| crystal | space group | case | experiment | theory | result |
|---|---|---|---|---|---|
| Sr3ThAs2Te2 | R-3m | - | - | HSE06 | computed E_g^dir 1.88 eV |
| KCrF4 | Cmcm | - | - | r²SCAN+U | ρ 3.10 g/cm3; energy relative to the most stable decomposition products -20 meV/atom |
| cubic perovskite SrCoO3 | Pm-3m | transition: Curie | - | PBE linear response, mean field | MFA Curie temperature from linear-response J_ij 1026 K |
| LiNbO3-type FeInO3 | R3c | - | - | r²SCAN | ρ 6.43 g/cm3; energy relative to the most stable decomposition products 48 meV/atom; atomisation energy per atom 4.84 eV per atom |
| K5Na3S4 | I-42m | - | - | r²SCAN | ion-clamped dielectric constant (r²SCAN) 3.06 |
| Na2SrSn | F-43m | - | - | HSE06 | computed VBM–CBM gap 0.28 eV |
| TlLu2AsS2 | P-3m1 | - | - | rev-vdW-DF2 | computed VBM–CBM gap 0.64 eV |
| Na3(CO3)F | R32 | - | - | r²SCAN | ρ 2.62 g/cm3; energy relative to the most stable decomposition products 88 meV/atom; atomisation energy per atom 4.59 eV per atom |
| PaPt2AlSi | P4/nmm | - | - | r²SCAN | magnetic moment per atom 0.00 μ_B/atom |
| AgCrF3 | C2/c | - | - | r²SCAN+U | maximum local moment m_max 3.06 μB; magnetization 0.00 T; FM stabilisation energy against the most favourable competing order -8.9 meV per magnetic atom |
| Hf2TeO6 | Aea2 | - | - | r²SCAN | ρ 8.63 g/cm3; energy relative to the most stable decomposition products 87 meV/atom; atomisation energy per atom 6.37 eV per atom |
| TlIF6 | R-3m | - | - | r²SCAN | formation energy from the elements -1.71 eV per atom |
| Eu3Pt4In2 | C2/c | - | - | PBE | average volume per atom 23.1 Å3/atom |
| Na3CuZn2As3 | P-62m | - | - | r²SCAN+rVV10 | computed VBM–CBM gap 0.00 eV |
| HgHf(BO3)2 | P1 | - | - | r²SCANh | average volume per atom 11.1 Å3/atom |
| HoAgSe2 | I-42d | - | HoAgSe2 (tetragonal, AgYbS2 type, I41md): density = 7.42 g/cm³ (X-ray) | r²SCAN | ρ 5.95 g/cm3; energy relative to the most stable decomposition products 198 meV/atom |
| Na4Sr2O(PO4)2 | I4/m | - | - | r²SCAN | ρ 3.52 g/cm3; atomisation energy per atom 4.98 eV per atom |
| ZrVSi | P4/nmm | - | - | r²SCAN | ρ 5.78 g/cm3; energy relative to the most stable decomposition products -68 meV/atom; atomisation energy per atom 5.82 eV per atom; D(E_F) 0.42 per eV per atom |
| GdRu4Sn6 | I-42m | - | - | r²SCAN | bulk modulus B_0 130 GPa |
| RbAl(SeO4)2 | C2/m | - | - | r²SCAN | magnetic moment per atom 0.00 μ_B/atom |
| La3NSe3 | Pnma | start: r²SCAN | - | G0W0 from r²SCAN | minimum direct gap from r²SCAN-based G₀W₀ 2.26 eV; r2SCAN-based G0W0 direct–fundamental gap difference 0.00 eV |
| Rb2TaCl4F2 | C2/m | - | - | r²SCAN+rVV10 | maximum local moment m_max 0.33 μB; magnetization 0.00 T; FM stabilisation energy against the most favourable competing order -5 meV per magnetic atom |
| Fe2CrO6 | I2_12_12_1 | - | - | PBE | magnetic moment per atom 0.00 μ_B/atom |
| KCu3S2 | C2/m | - | - | PBE | formation energy from the elements -0.47 eV per atom |